{"compound": "orthorhombic In₄NP₃", "space_group": "Pmm2", "method": "LC-ωPBE+SOC", "theoretical largest energy gap near the Fermi level [eV]": 4.749, "theoretical E_LUMO − E_HOMO [eV]": 4.749}
{"compound": "rhombohedral ZnCd₄Mg₂Se₇", "space_group": "R3m", "system": "neutral vacant cadmium site (site 3 of 4), cell size N_atoms = 42", "method": "hybrid DFT (HSE06)", "remark": "doubtful: the moment doesn't fit the electron count, so bands are partly filled on this k-mesh", "theoretical largest energy gap near the Fermi level [eV]": 1.382, "theoretical E_LUMO − E_HOMO [eV]": 0.000, "total spin magnetic moment of the cell [μB]": 1, "maximum spin magnetic moment on a single atom [μB]": 0.450}